## alpha-Zn3P2, +1.2% [001] uniaxial strain
PET-OMat-S+D3(BJ) (machine-learned potential) results
ΔE vs. the undeformed cell: 0.579 meV per atom
axial stress under uniaxial loading (tensile positive): 0.863 GPa

## C6H6N2O4S (No. 9), +0.75% [001]/[010] shear strain
rVV10 results
ΔE vs. the undeformed cell: 0.006 meV per atom
shearing stress: 0.026 GPa

## 4H hexagonal Ag, -2% [0001] uniaxial strain
MACE-MPA-0 (machine-learned potential) results
ΔE vs. the undeformed cell: 2.546 meV per atom
axial stress under uniaxial loading (tensile positive): -2.267 GPa

## Cs2GeCl5Br (No. 107), uniaxially strained by +3% along [001], zero transverse strain
r2SCAN results
ΔE vs. the undeformed cell: 0.980 meV per atom
axial stress under uniaxial loading (tensile positive): 0.476 GPa

## chalcopyrite CuAlS2, -1% isotropic strain within the (110) plane
MACE-MPA-0 (machine-learned potential) results
ΔE vs. the undeformed cell: 1.655 meV per atom
average in-plane stress (tensile positive): -1.413 GPa

## ordered Si0.5Sn0.5 (No. 164), +2% [11-20] uniaxial strain
GFN1-xTB (tight binding) results
ΔE vs. the undeformed cell: 2.003 meV per atom
axial stress under uniaxial loading (tensile positive): 1.228 GPa

## RbCdInI4Br2 (No. 5), +0.75% isotropic strain within the (001) plane
PET-MAD-S 1.6 (machine-learned potential) results
ΔE vs. the undeformed cell: 0.392 meV per atom
average in-plane stress (tensile positive): 0.199 GPa

## In6PAs5 (No. 21), +1% isotropic strain within the (100) plane
GFN1-xTB (tight binding) results
ΔE vs. the undeformed cell: 0.812 meV per atom
average in-plane stress (tensile positive): 0.475 GPa

## CsCl-type CoSi (No. 221), -3% isotropic strain within the (001) plane
r²SCAN-L results
remark: doubtful
ΔE vs. the undeformed cell: 0.780 meV per atom

## CuGaO2 (No. 33), -0.8% [001] uniaxial strain
PBEsol results
ΔE vs. the undeformed cell: 0.315 meV per atom
axial stress under uniaxial loading (tensile positive): -1.052 GPa

## TiNb4C4 (No. 87), +2% [110] uniaxial strain
PET-MAD-S 1.6 (machine-learned potential) results
ΔE vs. the undeformed cell: 5.106 meV per atom
axial stress under uniaxial loading (tensile positive): 6.732 GPa

## AgAl2S4 (P-42m), +1% biaxial strain in the (001) plane
PET-OMat-S (machine-learned potential) results
ΔE vs. the undeformed cell: 1.016 meV per atom
average in-plane stress (tensile positive): 0.723 GPa

## C4H20Cl6Ir2O6 (No. 2), +1.6% isotropic strain within the (001) plane
SevenNet-0+D3(BJ) (machine-learned potential) results
ΔE vs. the undeformed cell: 0.500 meV per atom
average in-plane stress (tensile positive): 0.428 GPa

## W2Co3Ag3 (No. 38), +0.75% [100]/[001] shear strain
EAM (force field) results
remark: doubtful: the cells may differ in a second way, such as a distortion that only some of them made, so their differences needn't come from the stated change
ΔE vs. the undeformed cell: -24.61 meV per atom
shearing stress: -3.578 GPa

## ZrPdAuIn (F-43m), +2% biaxial strain in the (111) plane
MACE-MPA-0 (machine-learned potential) results
ΔE vs. the undeformed cell: 9.275 meV per atom
average in-plane stress (tensile positive): 3.852 GPa

## ZrSPo (No. 62), +2% [100] uniaxial strain
rVV10 results
ΔE vs. the undeformed cell: 2.483 meV per atom
axial stress under uniaxial loading (tensile positive): 1.372 GPa

## Cd2AuZn3 (No. 166), +1% isotropic strain within the (0001) plane
SevenNet-l3i5 (machine-learned potential) results
ΔE vs. the undeformed cell: 0.502 meV per atom
average in-plane stress (tensile positive): 0.450 GPa

## ZrMo3S8 (Imm2), -2% biaxial strain in the (010) plane
r²SCAN+D3(BJ) results
ΔE vs. the undeformed cell: 12.70 meV per atom
average in-plane stress (tensile positive): -5.428 GPa

## Ag7Cu (No. 166), -2% isotropic strain within the (0001) plane
PBEsol results
remark: doubtful
ΔE vs. the undeformed cell: 9.040 meV per atom

## InCuAl2O4 (No. 187), -2.25% [11-20] uniaxial strain
PBEsol results
ΔE vs. the undeformed cell: 5.238 meV per atom
axial stress under uniaxial loading (tensile positive): -6.798 GPa

## ordered Hf0.5Zr1.5NiGeSi (No. 8), -1.5% isotropic strain within the (010) plane
MACE-MPA-0 (machine-learned potential) results
ΔE vs. the undeformed cell: 6.159 meV per atom
average in-plane stress (tensile positive): -4.061 GPa

## Sc5Sb4Se (No. 87), -0.75% [100] uniaxial strain
PET-OMAD-S (machine-learned potential) results
ΔE vs. the undeformed cell: 0.504 meV per atom
axial stress under uniaxial loading (tensile positive): -0.914 GPa

## Cu2ZnSnS4 (No. 121), uniaxially strained by +2.25% along [110], zero transverse strain
PBEsol results
ΔE vs. the undeformed cell: 3.626 meV per atom
axial stress under uniaxial loading (tensile positive): 2.806 GPa

## FeZnPb2O6 (No. 146), uniaxially strained by +3% along [0001], zero transverse strain
PET-OMat-S (machine-learned potential) results
ΔE vs. the undeformed cell: 6.071 meV per atom
axial stress under uniaxial loading (tensile positive): 4.948 GPa